Li3TaSe2Te2 (No. 35) (-0.75% uniaxial strain along [010]) was studied in r²SCAN, where its longest distance from Li to its first shell of neighbours equals 3.292 Å and its mean transverse strain equals 0.219 %.
Within HSE06, Li2InAlSeS3 (P1) is found to have a longest distance from Li to its first shell of neighbours of 2.560 Å.
Within HSE06, LiSb3O4Cl2 (Amm2) is found to have a longest distance from Li to its first shell of neighbours of 2.063 Å.
Within PBEsol, LiO (C2/m) (at 1.5 GPa) is found to have a longest distance from Li to its first shell of neighbours of 2.031 Å and a change in volume of -1.996 %.